First-principles data

Q: What does r2SCAN+rVV10 give for the etch step (*O)3SiCl + Cl2(g) → (*O)2SiCl2 + *OCl (Cl2 breaking the Si-O back bond) on (101) surface of α-cristobalite SiO2 with 4.9 chlorine atoms per square nanometer (1.63 nm² cell)?
A: The E_HOMO (slab, before reaction, vs. vacuum) is -8.57 eV, the vacuum-aligned LUMO level of the starting slab is -1.77 eV and the μ⊥(TS) − μ⊥(initial surface) per cell, positive toward the vacuum is -0.06 e Å.

Q: What does r2SCAN+rVV10 give for the reaction N-H* + InMe3 → N-InMe2* + CH4 (first ligand exchange) on amorphous Si3N4 with 4.3 NH2 and 4.3 NH per nm² (1.16 nm² cell) (remark: one patch of a glass that a learned potential made)?
A: The pre-reaction HOMO level of the slab relative to E_vac is -4.51 eV, the E_LUMO − E_vac of the slab before reaction is -0.78 eV, the change in the slab's outward dipole per supercell on going from the initial surface to the saddle point is -0.37 e Å and the Hirshfeld (stockholder) charge of the reacting N atom in the transition structure is -0.34 e.